Task: estimate the r²SCAN result for C5 Mo1 Si3 Ta1 (space group P3m1) (remark: doubtful: the average over energy may be far from the value at the Fermi level itself, and can even change the other way).
Answer: density of states within about 0.2 eV of the Fermi level 0.298 states/eV per atom